First-principles data

[DFT (LDA)] Ta3NbO10 [Pm], -1.6% biaxial strain in the (001) plane: hole eff. mass (directional harmonic avg.) = 2.099 mₑ, average in-plane stress (tensile positive) = -7.050 GPa
[r2SCAN+D3(BJ)] γ-Si3N4, (110) biaxial strain, ε = -1.6% (remark: doubtful): hole eff. mass (directional harmonic avg.) = 0.673 mₑ
[GLLB-SC] CsCl-type CsAu, under an applied pressure of 2 GPa: hole eff. mass (directional harmonic avg.) = 0.238 mₑ
[LDA (VWN)] Sc3GaN4 [R-3m], cell parameters taken from Sc3InN4: hole eff. mass (directional harmonic avg.) = 0.610 mₑ